Calculated properties

SrAg₂PbS₄ (I-42m); r²SCAN; wavenumber of the lowest-lying optical phonon at the Brillouin zone centre (negative if imaginary) 59.64 cm-1
BaCa₅HfO₈ (Immm); MACE-MPA-0 (machine-learned potential); B_0 93 GPa
YZrB₄ (P6/mmm), 1 + 1 superlattice; GGA-PBEsol; electrical resistivity at 300 K 8 micro-ohm cm
Au2SnIn (Fm-3m); AM05 (remark: doubtful: it includes the strain energy of another functional's geometry); formation energy per atom 0.0 eV atom⁻¹